{"compound": "C₃NH₅Br", "system": "two-dimensional structure", "method": "GGA-PBEsol", "electron affinity [eV]": 2.92}
{"compound": "AgScF₄", "space_group": "P2₁/c", "system": "(010)-oriented surface, 12.9 Å slab", "method": "HSE", "electron affinity [eV]": 3.52}